Calculated properties

Task: estimate the PET-OMat-S (machine-learned potential) result for HfZrTi2O8 in P422, No. 89.
Answer: cell volume per atom 10.7 Å^3/atom

Task: estimate the PBE+U result for Nd3Fe5GeO14 in P3.
Answer: cell volume per atom 13.2 Å^3/atom

Task: estimate the SevenNet-0 (machine-learned potential) result for Zr6CoZn in Pm-3, No. 200.
Answer: cell volume per atom 20.2 Å^3/atom

Task: estimate the GGA-PBE result for MnCoO2 in I4_1/amd, No. 141.
Answer: cell volume per atom 10.0 Å^3/atom

Q: What does PET-OMat-S (machine-learned potential) give for ordered Sn0.5Ge0.5O2 in Pmn2_1, No. 31 (+2% biaxial strain in the (010) plane)?
A: The cell volume per atom is 11.4 Å^3/atom.

Task: estimate the GGA-PBEsol result for Au4GaSb in R3, No. 146.
Answer: cell volume per atom 19.0 Å^3/atom

Q: What does MACE-MPA-0 (machine-learned potential) give for RbSrLaMoO6 in F-43m, No. 216?
A: The cell volume per atom is 16.0 Å^3/atom.

Task: estimate the GGA-PBE result for Pb2SnTiO6 in P4mm (-4.5% biaxial strain in the (001) plane).
Answer: cell volume per atom 14.8 Å^3/atom